DFT results

Within RPBE, the PtInSn(101) surface [P4/nmm] is found to have an adsorption energy of C by RPBE of 4.51 eV, an adsorption energy of CH3 by RPBE of 0.88 eV and an adsorption energy of C less that of CH3 by RPBE of 3.63 eV.